DFT results

Formula, Space group, Case, Method, Result
ScCu2, Imma, -, r2SCAN, net magnetic moment μ 0.00 μB/atom
ZnAl10O16, R3m, -, r2SCAN, net magnetic moment μ 0.00 μB/atom
MnAu3Al, P21/m, (010) surface, r2SCAN, work function φ 4.76 eV
Ba2SrWO6, C2/m, (100) surface, r2SCAN, surface energy σ 0.90 J m⁻²
CaB2O4, Pbcn, -, HSE06, calculated energy gap 7.14 eV
Mn12Ge5, R32, -, r2SCAN, compression modulus 72 GPa
Ag2MgSiSe4, I-4, "temperature: 600, bands: hse06, carriers: electrons, doping: 19", "strained cells' levels (r²SCAN, without spin-orbit coupling)", deformation potential constant E_1 for electrons 4.4 eV
Co6Ge2B, Amm2, -, r2SCAN, formation energy from the elements -0.03 eV per atom